LiH3S2 (C2/m, No. 12) by SG4 (remark: doubtful) -> hole effective mass mh* harmonically averaged over directions 1.368 m₀
Mn2GeBr6 (C2/m, No. 12), free-standing 2D crystal, 1-layer-thick film by HISS -> hole effective mass mh* harmonically averaged over directions 1.102 m₀, maximum spin magnetic moment on a single atom 4.692 μ_B
ordered MoSe0.5Te1.5 (C2/m, No. 12) by rev-vdW-DF2 -> hole effective mass mh* harmonically averaged over directions 2.603 m₀
BeZnCuGaS4 (I-4, No. 82) by GGA-PBEsol -> hole effective mass mh* harmonically averaged over directions 0.514 m₀, polycrystalline shear modulus in the Voigt-Reuss-Hill approximation 42.34 GPa, Young's modulus (Voigt–Reuss–Hill average) 109.5 GPa, highest Γ-point phonon frequency of the simulation cell 532.2 1/cm, enthalpy of mixing ΔH_mix from the I-42m end members Be2CuGaS4 and Zn2CuGaS4 -3.533 meV/atom, Hill-averaged Poisson ratio 0.292
Rb3KNa2Li2Te4 (Fmm2, No. 42) by SCAN (remark: doubtful) -> hole effective mass mh* harmonically averaged over directions 1.003 m₀
ZrCuGaSe3 (Cmcm, No. 63) by r²SCAN (remark: doubtful) -> hole effective mass mh* harmonically averaged over directions 0.306 m₀
RbK3Te2Br8I4 (Pm, No. 6) by r²SCAN -> hole effective mass mh* harmonically averaged over directions 1.243 m₀, enthalpy of mixing ΔH_mix from the C2/m end members K2TeBr4I2 and Rb2TeBr4I2 1.012 meV/atom
InSbO3 (R3m, No. 160) by TASK -> hole effective mass mh* harmonically averaged over directions 2.016 m₀
Mg4SnGe3N8 (P1) by r²SCAN -> hole effective mass mh* harmonically averaged over directions 0.620 m₀, enthalpy of mixing ΔH_mix from the Pna21 end members MgGeN2 and MgSnN2 11.16 meV/atom
ZrHf2S6 (P-31m, No. 162) by rMS-RPBEl -> hole effective mass mh* harmonically averaged over directions 0.812 m₀
BaBrI (P-62m, No. 189) by GGA-PBEsol -> hole effective mass mh* harmonically averaged over directions 0.703 m₀, polycrystalline shear modulus in the Voigt-Reuss-Hill approximation 14.25 GPa, Young's modulus (Voigt–Reuss–Hill average) 36.83 GPa, elastic constant C11 47.71 GPa, elastic constant C12 19.53 GPa, elastic constant C13 22.64 GPa
ZrS2Br2 (P-1, No. 2), free-standing 2D crystal, 1-layer-thick film by rev-vdW-DF2 -> hole effective mass mh* harmonically averaged over directions 6.457 m₀
Sc2SbAsO6 (Pm) by HSE -> hole effective mass mh* harmonically averaged over directions 2.955 m₀, enthalpy of mixing ΔH_mix from the R3m end members ScAsO3 and ScSbO3 3.077 meV/atom
K2Li2ThS4 (C2/m, No. 12) by GAM -> hole effective mass mh* harmonically averaged over directions 3.826 m₀
B6P (R-3m, No. 166) by GGA-PBEsol -> hole effective mass mh* harmonically averaged over directions 0.718 m₀, highest Γ-point phonon frequency of the simulation cell 1057 1/cm
SrPtTeO6 (P312) by LDA -> hole effective mass mh* harmonically averaged over directions 3.008 m₀